[PBEsol on HSE06 geometries] beta-Si3N4 in P6_3/m, Fe in an interstitial position, charge -2, spin 1, about Cs symmetry, nucleus: N with 3 Si at 1.70 to 1.89 Å and 1 Fe at 2.37 Å, 2.37 Å from the atom with the most spin, mean of 2 alike: isotropic ¹⁴N hyperfine coupling a = 5.97 MHz, axial ¹⁴N hyperfine coupling b (A∥ = a + 2b) = 1.68 MHz, quadrupole coupling eQVzz/h of ¹⁴N = -1.51 MHz, net spin on the atom (in its Voronoi cell) = 0.037 electrons